{"formula": "ZrRuGe", "sg": "Ima2", "xc": "DFT-r2SCAN", "states at the Fermi level per eV per atom of its element (Zr 4d)": 0.32, "states at the Fermi level per eV per atom of its element (Ru 4d)": 0.52, "states at the Fermi level per eV per atom of its element (Ge 4s)": 0.010, "states at the Fermi level per eV per atom of its element (Ge 4p)": 0.12}
{"formula": "Ca3AuZn2", "sg": "P4/mmm", "xc": "DFT-r2SCAN", "states at the Fermi level per eV per atom of its element (Ca 3d)": 0.63, "states at the Fermi level per eV per atom of its element (Au 5d)": 0.045, "states at the Fermi level per eV per atom of its element (Zn 3d)": 0.006}
{"formula": "Ni2PtSn6", "sg": "P-31m", "xc": "DFT-r2SCAN", "states at the Fermi level per eV per atom of its element (Ni 3d)": 0.34, "states at the Fermi level per eV per atom of its element (Pt 5d)": 0.20, "states at the Fermi level per eV per atom of its element (Sn 5s)": 0.070, "states at the Fermi level per eV per atom of its element (Sn 5p)": 0.46}
{"formula": "HfNi4P2", "sg": "P42/mnm", "xc": "DFT-r2SCAN", "states at the Fermi level per eV per atom of its element (Hf 5d)": 0.93, "states at the Fermi level per eV per atom of its element (Ni 3d)": 0.89, "states at the Fermi level per eV per atom of its element (P 3p)": 0.32}
{"formula": "TaAu5", "sg": "P4/mmm", "xc": "DFT-r2SCAN", "states at the Fermi level per eV per atom of its element (Ta 5d)": 1.09, "states at the Fermi level per eV per atom of its element (Au 5d)": 0.12}
{"formula": "NbW4Mo5", "sg": "P4/mmm", "xc": "DFT-r2SCAN", "states at the Fermi level per eV per atom of its element (Nb 4d)": 0.36, "states at the Fermi level per eV per atom of its element (W 5d)": 0.29, "states at the Fermi level per eV per atom of its element (Mo 4d)": 0.58}
{"formula": "V2Pd8Ag", "sg": "C2/m", "xc": "DFT-r2SCAN", "states at the Fermi level per eV per atom of its element (V 3d)": 1.71, "states at the Fermi level per eV per atom of its element (Pd 4d)": 0.44, "states at the Fermi level per eV per atom of its element (Ag 4d)": 0.10}
{"formula": "Sc8InAl2", "sg": "Immm", "xc": "DFT-r2SCAN", "states at the Fermi level per eV per atom of its element (Sc 3d)": 0.81, "states at the Fermi level per eV per atom of its element (In 5s)": 0.010, "states at the Fermi level per eV per atom of its element (In 5p)": 0.20, "states at the Fermi level per eV per atom of its element (Al 3p)": 0.19}
{"formula": "TiNbGa6", "sg": "P4/mmm", "xc": "DFT-r2SCAN", "states at the Fermi level per eV per atom of its element (Ti 3d)": 0.67, "states at the Fermi level per eV per atom of its element (Nb 4d)": 0.49, "states at the Fermi level per eV per atom of its element (Ga 4s)": 0.007, "states at the Fermi level per eV per atom of its element (Ga 4p)": 0.066}
{"formula": "Ti6P2O", "sg": "C2/m", "xc": "DFT-r2SCAN", "states at the Fermi level per eV per atom of its element (Ti 3d)": 0.78, "states at the Fermi level per eV per atom of its element (P 3p)": 0.040, "states at the Fermi level per eV per atom of its element (O 2p)": 0.048}
{"formula": "LaPdAsO", "sg": "P4/nmm", "xc": "DFT-r2SCAN", "states at the Fermi level per eV per atom of its element (La 5d)": 0.16, "states at the Fermi level per eV per atom of its element (La 4f)": 0.060, "states at the Fermi level per eV per atom of its element (Pd 4d)": 0.43, "states at the Fermi level per eV per atom of its element (As 4s)": 0.016, "states at the Fermi level per eV per atom of its element (As 4p)": 0.67, "states at the Fermi level per eV per atom of its element (O 2p)": 0.044}
{"formula": "Y2Cu3Au", "sg": "Imm2", "xc": "DFT-r2SCAN", "states at the Fermi level per eV per atom of its element (Y 4d)": 0.82, "states at the Fermi level per eV per atom of its element (Cu 3d)": 0.075, "states at the Fermi level per eV per atom of its element (Au 5d)": 0.058}
{"formula": "LaY4Al5", "sg": "P4/mmm", "xc": "DFT-r2SCAN", "states at the Fermi level per eV per atom of its element (La 5d)": 0.42, "states at the Fermi level per eV per atom of its element (La 4f)": 0.12, "states at the Fermi level per eV per atom of its element (Y 4d)": 0.38, "states at the Fermi level per eV per atom of its element (Al 3p)": 0.17}
{"formula": "Y2Co2In2C", "sg": "C2/m", "xc": "DFT-r2SCAN", "states at the Fermi level per eV per atom of its element (Y 4d)": 0.53, "states at the Fermi level per eV per atom of its element (Co 3d)": 0.61, "states at the Fermi level per eV per atom of its element (In 5s)": 0.027, "states at the Fermi level per eV per atom of its element (In 5p)": 0.31, "states at the Fermi level per eV per atom of its element (C 2p)": 0.15}
{"formula": "Ru2NbGa", "sg": "P4/mmm", "xc": "DFT-r2SCAN", "states at the Fermi level per eV per atom of its element (Ru 4d)": 0.32, "states at the Fermi level per eV per atom of its element (Nb 4d)": 0.72, "states at the Fermi level per eV per atom of its element (Ga 4s)": 0.029, "states at the Fermi level per eV per atom of its element (Ga 4p)": 0.039}
{"formula": "AuCu3-type YIn3", "sg": "Pm-3m", "xc": "DFT-r2SCAN", "states at the Fermi level per eV per atom of its element (Y 4d)": 0.58, "states at the Fermi level per eV per atom of its element (In 5s)": 0.14, "states at the Fermi level per eV per atom of its element (In 5p)": 0.29}
{"formula": "SrCo2Sn8", "sg": "Cccm", "xc": "DFT-r2SCAN", "states at the Fermi level per eV per atom of its element (Sr 4d)": 0.32, "states at the Fermi level per eV per atom of its element (Co 3d)": 0.75, "states at the Fermi level per eV per atom of its element (Sn 5s)": 0.069, "states at the Fermi level per eV per atom of its element (Sn 5p)": 0.30}
{"formula": "Cu15InAl4", "sg": "P4/mmm", "xc": "DFT-r2SCAN", "states at the Fermi level per eV per atom of its element (Cu 3d)": 0.075, "states at the Fermi level per eV per atom of its element (In 5s)": 0.058, "states at the Fermi level per eV per atom of its element (In 5p)": 0.41, "states at the Fermi level per eV per atom of its element (Al 3p)": 0.42}
{"formula": "Zr3InN", "sg": "P-1", "xc": "DFT-r2SCAN", "states at the Fermi level per eV per atom of its element (Zr 4d)": 0.65, "states at the Fermi level per eV per atom of its element (In 5s)": 0.015, "states at the Fermi level per eV per atom of its element (In 5p)": 0.13, "states at the Fermi level per eV per atom of its element (N 2p)": 0.061}
{"formula": "TaNi9Ga2", "sg": "P4/mmm", "xc": "DFT-r2SCAN", "states at the Fermi level per eV per atom of its element (Ta 5d)": 0.12, "states at the Fermi level per eV per atom of its element (Ni 3d)": 0.58, "states at the Fermi level per eV per atom of its element (Ga 4s)": 0.026, "states at the Fermi level per eV per atom of its element (Ga 4p)": 0.093}
{"formula": "PrMgRh", "sg": "Pnma", "xc": "DFT-r2SCAN", "states at the Fermi level per eV per atom of its element (Pr 5d)": 0.70, "states at the Fermi level per eV per atom of its element (Rh 4d)": 0.24}
{"formula": "Ca2Au8Sn", "sg": "C2/m", "xc": "DFT-r2SCAN", "states at the Fermi level per eV per atom of its element (Ca 3d)": 0.28, "states at the Fermi level per eV per atom of its element (Au 5d)": 0.081, "states at the Fermi level per eV per atom of its element (Sn 5s)": 0.070, "states at the Fermi level per eV per atom of its element (Sn 5p)": 0.63}
{"formula": "Fe2Pd4Pt", "sg": "Immm", "xc": "DFT-r2SCAN", "states at the Fermi level per eV per atom of its element (Fe 3d)": 0.82, "states at the Fermi level per eV per atom of its element (Pd 4d)": 0.36, "states at the Fermi level per eV per atom of its element (Pt 5d)": 0.40}
{"formula": "Sc8InGa2", "sg": "Immm", "xc": "DFT-r2SCAN", "states at the Fermi level per eV per atom of its element (Sc 3d)": 0.67, "states at the Fermi level per eV per atom of its element (In 5s)": 0.008, "states at the Fermi level per eV per atom of its element (In 5p)": 0.15, "states at the Fermi level per eV per atom of its element (Ga 4s)": 0.009, "states at the Fermi level per eV per atom of its element (Ga 4p)": 0.14}